First-principles data

N2 Te1 Zr2 (P-3m1), uniaxially strained by +1.5% along [11-20] by hybrid DFT (HSE06) → density of states within about 0.2 eV of the Fermi level 0.068 states/eV per atom